{"compound": "YNiC2", "space_group": "Amm2", "system": "(111) surface, no spin", "method": "r²SCAN", "surface formation energy [J/m2]": 1.5}
{"compound": "trechmannite (AgAsS2)", "method": "r²SCAN", "formation enthalpy [eV atom⁻¹]": -0.2}
{"compound": "Mg2MnF6", "space_group": "P42/mnm", "method": "r²SCAN+rVV10", "modulus of rigidity (G) [GPa]": 43, "elastic modulus [GPa]": 113}
{"compound": "Mg5Te4S", "space_group": "I-4m2", "method": "r²SCAN+rVV10", "ionisation energy of a hydrogen-like donor [meV]": 80.7, "orbit radius of a donor electron in the hydrogenic model [Å]": 12.4, "ε_static (point-charge screening)": 7.3}
{"compound": "M-type LuTaO4", "space_group": "C2/c", "system": "O vacancy", "method": "r²SCAN, against HSE06's band edges", "depth of the V_O donor level below the conduction band edge [eV]": 1.88, "deepest defect transition level, from the nearer of the VBM and CBM [eV]": 2.22, "acceptor ionization energy [eV]": 5.07}
{"compound": "α-GeSe", "method": "HSE06+D3", "total magnetic moment per atom [μ_B/atom]": 0.0}
{"compound": "Ta2NbRu", "space_group": "Fm-3m", "method": "r²SCAN", "ρ [g/cm³]": 13.93, "signed distance to the hull of all other phases (positive above) [meV/atom]": 20, "cohesive energy of the solid [eV atom⁻¹]": 7.45, "density of states at the Fermi energy [per eV per atom]": 0.59}
{"compound": "La3Fe5O12 garnet", "method": "r²SCAN (on a learned potential's structures, which DFT didn't relax again where its forces were small, with any size correction from that potential's own relaxations)", "remark": "here with no correction for the supercell's size", "E_m (O vacancy, 3D) [eV]": 0.70}
{"compound": "La3Ni6Al2", "space_group": "Im-3m", "system": "(100) surface", "method": "r²SCAN", "surface formation energy [J/m2]": 1.1}
{"compound": "HfIrZn", "space_group": "Cmcm", "method": "r²SCAN", "E_form of the lowest-energy stoichiometric antisite pair [eV]": 1.95}
{"compound": "Hg7CdZn8S16", "space_group": "P1", "system": "(2-15) surface", "method": "r²SCAN", "surface formation energy [J/m2]": 0.3}
{"compound": "Ni2PtGa", "space_group": "P4/mmm", "system": "double counting: fixed, kelvin: 600", "method": "r²SCAN+DMFT at 600 K with a fixed double counting, paramagnetic", "gap in the paramagnetic DMFT spectral function [eV]": 0.0}
{"compound": "Hg2InBr(110)", "space_group": "Cmcm", "method": "r²SCAN+rVV10", "surface formation energy [J/m2]": 0.3}
{"compound": "Ti2Ta3Mo4", "space_group": "I4/mmm", "method": "LDA", "total magnetic moment per atom [μ_B/atom]": 0.0}
{"compound": "BaMoN2", "space_group": "P4/nmm", "system": "spin polarization neglected", "method": "r²SCAN", "volume per atom [Å³/atom]": 16}
{"compound": "Hf2Mn", "space_group": "Fd-3m", "system": "spin polarization neglected", "method": "r²SCAN", "ρ [g/cm³]": 12.83, "cohesive energy of the solid [eV atom⁻¹]": 5.25, "density of states at the Fermi energy [per eV per atom]": 0.49}
{"compound": "TiIr2", "space_group": "I41/amd", "method": "r²SCAN, from the Fermi surface", "direction-averaged plasma frequency [eV]": 4.63}
{"compound": "Zr2ZnAl3(11-23)", "space_group": "R-3m", "method": "r²SCAN", "workfunction [eV]": 4.0}
{"compound": "KGd(CO3)2", "space_group": "Pmc21", "method": "r²SCAN", "modulus of rigidity (G) [GPa]": 30, "elastic modulus [GPa]": 77}
{"compound": "alpha-ZnP2O6(110)", "method": "r²SCAN", "surface formation energy [J/m2]": 0.6}
{"compound": "Nb12InSn3(013)", "space_group": "Pmmm", "method": "r²SCAN", "surface formation energy [J/m2]": 2.1}
{"compound": "LaRh5Si2", "space_group": "Immm", "method": "r²SCAN", "volume per atom [Å³/atom]": 16}
{"compound": "Ba7TiO2(O2)7", "space_group": "Cm", "method": "PBEsol", "total magnetic moment per atom [μ_B/atom]": 0.0}
{"compound": "Sr3LaV3O10", "space_group": "P4/mmm", "method": "r²SCAN", "volume per atom [Å³/atom]": 12}